First-principles data

When magnesium-doped Hf0.5Zr0.5O2 in the polar Pca2_1 phase, Mg on 3.12% of cation sites with compensating V_O on 1.56% of O sites ((111) film, equibiaxial strain +2%, one SQS realization (Zr16Hf15MgO63), lowest unconstrained path found for polarization switching in 32 f.u.) is calculated with HSE06 on r²SCAN+rVV10 geometries (remark: not checked against measurements; the saddle is unconfirmed), the energy barrier to polarisation reversal, ΔEb is 22.8 meV per formula unit.
We ran LDA on Ti-doped polar orthorhombic ZrO2 (Pca2₁) with Ti on 6.25% of cation sites ((111) epitaxial film, biaxial strain of -2%, alloy modelled by one Zr30Ti2O64 SQS, spatially uniform switching where the spacer layers turn polar and the polar layers turn into spacers) (remark: not checked against measurements) and found that its energy barrier to polarisation reversal, ΔEb is 33.1 meV per formula unit, its energy of the switched state relative to the initial state, with the dopant sites unchanged is 0.0 meV per formula unit and its ½ΔP on switching, c-axis component is 62.0 μC/cm².
When the Os + Bi system (two neutral atoms in free space) (lowest-energy electronic solution found, classical scattering integral over the repulsive part of the pair potential, energy as ECM) is calculated with scalar-relativistic LDA (remark: not checked against measurements), the momentum-transfer cross section at 100 eV is 6.00 Å², the momentum-transfer cross section at 300 eV is 4.01 Å², the momentum-transfer cross section at 1000 eV is 2.37 Å² and the momentum-transfer cross section at 3000 eV is 1.37 Å².
When F substituting for one W atom at a depth of 4.6 Å in W(100) (F moves off-site on relaxation) is calculated with rev-vdW-DF2 (remark: this method missed its lab check on pure metals), the energy to replace one tungsten atom with fluorine, referred to gaseous HF less half a molecule of H2 and to solid tungsten is 4.95 eV.